Computed values

Mn substituting for Ni at the coincidence interface of Si-terminated NiSi2(111) with Ti-terminated TiN(111), most stable site, one solute atom per 0.88 nm², matched at 7:12 surface cells, rotated by 10.9°, TiN strained by -2.8% and -2.8% by r2SCAN (remark: an idealized interface, with no sites tried inside the TiN) -> r_min(Mn–Si) measured from the solute 2.28 Å, r_min(Mn–Ti) measured from the solute 3.08 Å, net atomic charge of the Mn solute (Bader) -0.45 e, atomic magnetic moment of the Mn solute, Hirshfeld partitioning 0.52 μB, atomic volume of the Mn solute (Voronoi) 11.7 Å3